formula  symmetry  system  theory  remark  result
polar orthorhombic HfO2 with Si substituting for 6.25% of the cations  -  single-domain (001) epitaxial film at -1% in-plane biaxial strain, single Hf30Si2O64 SQS, 1 ∥ long axis, 3 ∥ polarization defined relative to the fluorite phase  LDA  not checked against measurements  elastic constant C11 390 GPa; elastic constant C22 406 GPa; elastic constant C33 422 GPa; elastic constant C23 153 GPa; elastic constant C13 128 GPa; elastic constant C12 164 GPa
cubic Mo  Im-3m, #229  constant hydrostatic P = −2 GPa, tension ∥ [111], other σij relaxed, σ and ε referenced to the state under P alone  RPBE  -  true tensile stress (at 1% tensile strain) 2.36 GPa; true tensile stress (at 2.5% tensile strain) 5.66 GPa; true tensile stress (at 5% tensile strain) 10.4 GPa; true tensile stress (at 7.5% tensile strain) 14.4 GPa; true tensile stress (at 10% tensile strain) 17.7 GPa; true tensile stress (at 12.5% tensile strain) 20.1 GPa
amorphous In-Ga-Zn oxide (In:Ga:Zn = 4:2:3)  -  O atom (bonded to 2 In and 2 Zn; 2.78 Å from the defect) at an O vacancy holding one H (charge +1; as H on metal; the missing O was bonded to 3 In and 1 Zn; nearest metals In at 2.1 Å, In at 2.3 Å, Zn at 2.3 Å, In at 2.4 Å and Zn at 3.2 Å)  r2SCAN  not checked against measurements; a learned potential made the glass; without the cell's charged background, about 0.2 eV higher per unit of positive charge; with the core hole its sign may differ  initial-state O 1s binding-energy shift (relative to its element's mean in the defect-free film) 0.46 eV; initial-state O 1s binding-energy shift (relative to the same atom without the defect) 0.11 eV
a-SiO2 slab with 4.1 surface OH per nm²  -  reaction [C4H7O2]* + Ru(EtCp)2 → EtCp* + [C4H7O2]Ru(EtCp) (Ru(EtCp)2 = bis(ethylcyclopentadienyl)ruthenium) at a full inhibitor layer of butanoic acid (bound by nPrCOOH + OH* → C4H7O2* + H2O; 3.4 per nm²), surface cell area 1.45 nm²  ωB97M-V//r2SCAN+rVV10  not checked against measurements; one patch of a glass that a learned potential made; the separated products may be too high; the slab has a lower form  reaction energy (from the separated reactants to the separated products) 3.31 eV
Si (Fd-3m) with Bi on 0.463% of the Si sites (2.3×10²⁰ cm⁻³)  -  periodic array of neutral dopants, at the undoped r2SCAN lattice, no spin-orbit coupling  r2SCAN  not checked against measurements  dopant scattering potential for electrons (rms matrix element times cell volume, between states 0.39 Å⁻¹ apart and 0.00 eV from the band edge) 74 eV Å³
hydroxylated (0001) slab of wurtzite ZnO (bridging OH: 5.6 nm⁻²)  -  surface Zn atom (bonded to 4 O; 1.3 Å below the adsorbate-free surface's top heavy atom; one of 2 alike) beside reacted HF (split into F (on Zn) and H (on O)), adsorbate coverage of 0.92 per nm²  HSE06 ΔSCF on r2SCAN+rVV10 geometries  its lab check passed, but had no case like this; the slab has an unscreened polarization field; the slab's own field lowers the top's lines by roughly 0.2 eV against the substrate's; its calibration, in a metal, may not carry over; other products may be lower  core-level Zn 2p3/2 binding energy (from the vacuum level of the adsorbate-free surface, calibrated to one measured line) 1024.80 eV
gas-phase reaction GeMe3(OCH2CF3) → GeMe3 + OCH2CF3  -  -  a collision-limit estimate on ωB97M-V//PBE0-D3(BJ)  not checked against measurements  log10 of an upper bound on the high-pressure rate constant in s⁻¹ (200 °C) -24.8; log10 of an upper bound on the high-pressure rate constant in s⁻¹ (300 °C) -17.0; log10 of an upper bound on the high-pressure rate constant in s⁻¹ (400 °C) -11.5
O⁻ + MoBr3⁺ ion-pair channel of gas-phase MoOBr3 under electron impact  -  -  CCSD(T)//ωB97X-D3(BJ)  not checked against measurements; some of this molecule's thresholds have a large triples correction  thermochemical threshold energy at 0 K 13.45 eV
a-InGaZnO (In:Ga:Zn = 2:1:1)  -  O atom (bonded to 3 In and 1 Ga; 2.62 Å from the defect) at an O vacancy holding two H (charge +2; as one H on metal and a hydroxyl; the missing O was bonded to 1 In, 1 Ga and 2 Zn; nearest metals In at 1.8 Å, Zn at 2.0 Å, Zn at 2.2 Å, Ga at 2.4 Å and Zn at 3.6 Å)  r2SCAN  not checked against measurements; a learned potential made the glass; without the cell's charged background, about 0.2 eV higher per unit of positive charge; with the core hole its sign may differ  initial-state O 1s binding-energy shift (relative to its element's mean in the defect-free film) 0.91 eV; initial-state O 1s binding-energy shift (relative to the same atom without the defect) 0.68 eV
gas-phase dissociation Te(OH)(OiPr)⁻ → Te(OH) + OiPr⁻  -  -  ωB97M-V//ωB97X-D3(BJ)  not checked against measurements  dissociation energy at 0 K 1.78 eV
zircon-type ZrSiO4  -  bismuth replacing zirconium  r2SCAN with HSE06 band edges  spin-orbit coupling matters here, and is left out; the host's gap may be too narrow; this method missed its lab check  transition level above valence band (+1/0) 1.78 eV; transition level below conduction band (+1/0) 4.67 eV; transition level above valence band (0/-1) 2.09 eV; transition level below conduction band (0/-1) 4.36 eV
Pt(CH3) adsorbed on Si-terminated PtSi(011) (axes b < a < c)  -  -  r2SCAN+rVV10//rev-vdW-DF2  the same calculation in rev-vdW-DF2 missed its lab check  formation energy (against Pt(s), CH4(g) and H2(g)) 0.39 eV
Si-Si bond breaking by HF in the presence of H3O⁺ in water for silicon modeled as a Si(SiH3)2(OH)-SiH3 cluster  -  associative mechanism, 3 additional explicit waters, preformed etchant complex at 1 mol/L  ωB97M-V/C-PCM//B3LYP-D4  this method missed its lab check; a structure keeps a stray imaginary mode  Gibbs energy of the product complex relative to the separated reactants (25 °C) -83.8 kJ/mol
amorphous In-Zn oxide (In:Zn = 1:1)  -  O atom (bonded to 2 In and 2 Zn; 2.93 Å from the defect) at interstitial H (charge +1; as a hydroxyl; nearest metals Zn at 2.2 Å, Zn at 2.4 Å, Zn at 2.5 Å, In at 2.6 Å and In at 2.7 Å)  LAK on r2SCAN geometries  such values missed their lab check; a learned potential made the glass; includes a lasting rearrangement of the glass  quadrupole coupling C_Q of ¹⁷O 2.78 MHz
reaction CN* → C* + N* on Si-terminated MnP-type RhSi(011) (axes b < a < c)  -  -  rev-vdW-DF2  this method missed its lab check; the barrier may be too low, as DFT didn't follow the whole path  activation barrier from the adsorbed reactant 3.24 eV
Si  -  aluminum interstitial, net charge +1 per defect, number density 1 x 10^20/cm^3, scattering by free charge carriers excluded  HSE06 (partly with r2SCAN force constants) + T-matrix and Boltzmann transport  the same calculation in r2SCAN missed its lab check on dopants that give free carriers; from a small supercell, whose images affect the defect strongly  mean phonon-defect scattering rate (1 THz) 0.044 ns⁻¹; mean phonon-defect scattering rate (1.5 THz) 0.27 ns⁻¹; mean phonon-defect scattering rate (2 THz) 1.2 ns⁻¹; mean phonon-defect scattering rate (3 THz) 25 ns⁻¹; mean phonon-defect scattering rate (4 THz) 77 ns⁻¹; mean phonon-defect scattering rate (6 THz) 58 ns⁻¹